Simulation summary

[PBEsol] orthorhombic Ta3WMo2 (space group Cmmm) (remark: without LO-TO splitting): highest phonon wavenumber at q = 0 (without LO–TO splitting) = 228 cm-1
[r2SCAN+rVV10] β′-molybdenum trioxide (space group P21/c) (remark: doubtful: it includes the strain energy of another functional's geometry): enthalpy of formation = -2.1 eV atom⁻¹; vs experimental value: MoO3 (Pnma): formation enthalpy = -712 kJ/mol, or -1.84 eV/atom (298 K)
[HISS] Mg4NiO5 (space group C2/m), (100) surface, 17.1 Å film: highest spin moment of any atom = 1.757 μB
[HSE06] hexagonal Nb2CN (space group P63/mmc), Cl-on-C substitution, 1 in 8: DOS within ~0.4 eV of E_F = 0.314 states/eV per atom
[r2SCAN] hexagonal LiSrP (space group P-6m2): a-axis length = 4.283 Å, c-axis lattice parameter = 4.249 Å, density = 3.088 g/cc, mean nearest-neighbor separation = 2.735 Å, minimum atomic pair distance r_min = 2.473 Å
[AM05] orthorhombic Ti6Nb3FeCo2 (space group Cmmm) (remark: doubtful: it includes the strain energy of another functional's geometry): enthalpy of formation = -0.2 eV atom⁻¹
[r2SCAN] tetragonal V4Mo3Fe (space group P4/mmm), neutral Fe-on-Mo antisite (8-fold site), 32-atom cell (remark: doubtful): DOS within ~0.4 eV of E_F = 0.695 states/eV per atom, spin polarization P close to the Fermi level = 13.85 %, total spin magnetic moment of the cell = 2.844 μB, highest spin moment of any atom = 2.495 μB
[TM] tetragonal Ti2NbAl9 (space group I4/mmm), Hf-on-Ti substitution, 1 in 8 (remark: doubtful: it includes the strain energy of another functional's geometry): ΔE_sub = 0.1 eV
[PBEsol] orthorhombic Ca2MgAsBi (space group Cmc21): electron band mass = 0.29 m_e
[PBEsol] Fe4CoAl, (110)-oriented film, about 8 Å thick, with In for the outermost Al: E_vac − E_F = 4.7 eV
[PBEsol] tetragonal YCu4P2 (space group P42/mnm), neutral Y vacancy, 28-atom cell, from the pure elements: defect formation energy = 3.9 eV
[LDA] (110)-oriented tetragonal ordered YGa0.2Al0.8 surface (space group P4/mmm), 10.1 Å film: DOS within ~0.2 eV of E_F = 0.636 states/eV per atom